Computed values

formula; symmetry; system; theory; remark; result
H-saturated Ge(100)-2×1 (two H per dimer, one on each Ge); -; gain peak (mostly the antisymmetric C-H stretch of CH3 bonded to C) in the infrared difference spectrum (after less before, reacting groups only, field normal to the surface, 20 cm-1 line width) of the step Ge-H* + Hf(NEtMe)4 → Ge-NEtMe* + HfH(NEtMe)3, cell area 1.3 nm²; r2SCAN+rVV10; "not checked against measurements; the product may have lower forms"; gain in integrated IR intensity per cell, taken as that of one line of matching height 8.2 km/mol
aqueous conversion of [Hf(C6H12NO3)(OH)(H2O)2] (capped octahedral, singlet, ligand bound by 3 alcohol O and 1 amine N) to [Hf(C6H13NO3)(OH)2] (octahedral, singlet, ligand bound by 2 alcohol O, 1 alcohol OH and 1 amine N, protonated at coordinated alcohol O); -; "balanced by liquid water; ligand, in any protonation state: triethanolamine"; r2SCAN-D4/SMD//B3LYP-D4 with no outer waters; not checked against measurements; ΔG°(25 °C) 2.0 kJ/mol
Si on C's site near the interface of SiO2 on 4H-SiC(1-100); -; 2.1 Å into the 4H-SiC from interface 2, at a site bonded to 4 Si; HSE06; "one site in one model; a metastable level; includes a wider rearrangement of the stack; its rebonding leaves an atom further out short of a bond; not converged with the cell's size; its depth differs with its charge; this method missed its lab check; includes rebonding"; "E_opt(+4 → +3) above EV of 4H-SiC 1.64 eV; energy gained by relaxing the defect in charge state +3 from the geometry of charge state +4 1.33 eV; mass-weighted distortion ΔQ (+4/+3) 15.8 amu^½ Å"
tetragonal Ru2Al3; I4/mmm, no. 139; P trapped at a vacancy of Ru; r²SCAN; not checked against measurements; "log₁₀ cv for 50% P trapping at 100 °C (cv in vacancies per host atom) -60.3; log₁₀ cv for 50% P trapping at 400 °C (cv in vacancies per host atom) -33.7; log₁₀ cv for 50% P trapping at 800 °C (cv in vacancies per host atom) -21.5"
(101)-oriented α-cristobalite SiO2 with 4.9 × 10¹⁴ surface OCH3 groups/cm²; -; "C atom (in CH3; bonded to 3 H, and to C of the surface) of reacted GaMe3 (split into C2H6Ga (on O) and C2H6 (with CH3 from the slab, with no bond to the surface)), at a coverage of 0.61/nm²"; PBEsol ΔSCF on r2SCAN+rVV10 geometries; "not checked against measurements; other products may be lower"; C 1s core-level shift (CLS) referenced to C with 3 H and one Ga as bonded neighbors in the free TMGa molecule -0.32 eV
saturated AlN(10-10) with one Al–NH2 bond per topmost Al and one N–H bond per topmost N; -; band of the Al-N stretch of NH2 bonded to Al (4 modes per cell) at the reacting site after the step N-H* + N-Hf(NH2)3* → (N)2Hf(NH2)2* + NH3 (earlier: HfCl4 binds at N-H and loses Cl as HCl, then NH3 replaces the grafted group's Cl with NH2, releasing HCl (three times)), cell area 0.9 nm²; r2SCAN+rVV10; the product may have lower forms; "avg. bond length (stretching bonds) 1.821 Å; longitudinal Cartesian force constant between the bonded atoms 16.1 eV/Å²; portion of the band attributable to the stated motion 56 %"
amorphous indium gallium zinc oxide with an atomic ratio of In:Ga:Zn = 2:1:3; -; O atom (neighbours Zn at 1.98 Å (which has 4 O), Ga at 2.00 Å (5 O), Zn at 2.05 Å (4 O), In at 2.28 Å (6 O)), no defects, quench #6; r2SCAN ΔSCF; "not checked against measurements; a learned potential made the glass"; core-electron binding energy shift ΔCEBE of O 1s from the O mean in the defect-free film 0.39 eV
hydroxylated wurtzite ZnO(0001), with 5.6 bridging OH per nm²; -; C atom (bonded to O and 2 C) of intact adsorbed acetylacetone (enol), coverage 0.92 per nm²; r2SCAN ΔSCF on r2SCAN+rVV10 geometries; "not checked against measurements; the slab has an unscreened polarization field; at best metastable, as a reacted form is lower; a bond of the surface opens"; initial-state part of the C 1s shift (relative to C bonded to O and 2 C in gaseous Hacac, 1.25, 1.43 and 1.50 Å from its heavy neighbours) -1.14 eV
(Li, In) co-doped layered hexagonal ZnO with 16.7% Li and 16.7% In on the cation sites, layers held flat; -; no applied stress, one SQS realization with cell contents Zn32Li8In8O48; r2SCAN+rVV10; not checked against measurements; "a-axis lattice constant 3.468 Å; c 4.455 Å"
amorphous In-Ga-O with In:Ga = 2:1; -; "In atom (bonded to 6 O; 3.41 Å from the defect) at an O vacancy holding two H (charge 0; as two H on metals; the missing O was bonded to 2 In and 1 Ga; nearest metals Ga at 1.9 Å, In at 2.0 Å, In at 2.1 Å, In at 3.4 Å and In at 3.8 Å)"; r²SCAN; "not checked against measurements; a learned potential made the glass; the structure isn't a minimum in HSE06; includes a lasting rearrangement of the glass; with the core hole its sign may differ"; "initial-state chemical shift of the In 1s binding energy from its mean in the defect-free film -0.38 eV; initial-state indium 1s core-electron binding energy minus that of the same atom without the defect -0.18 eV"
amorphous In-Zn-O with In:Zn = 5:1; -; "O atom (bonded to 4 In; 3.97 Å from the defect) at an O vacancy (charge +2; the missing O was bonded to 4 In; nearest metals In at 2.2 Å, In at 2.2 Å, In at 2.4 Å, In at 2.4 Å and In at 3.0 Å)"; r²SCAN; "such values missed their lab check; a learned potential made the glass; the sign means little, as η is near 1"; "¹⁷O quadrupolar coupling constant C_Q 1.93 MHz; quadrupole asymmetry parameter η 0.99"
amorphous indium gallium zinc oxide with an atomic ratio of In:Ga:Zn = 5:1:6; -; O atom (bonded to 2 In, 1 Ga and 1 Zn at 1.82 to 2.25 Å), no defects, quench #6; r2SCAN with semicore states; "such values missed their lab check; a learned potential made the glass"; ¹⁷O quadrupolar coupling constant C_Q 3.48 MHz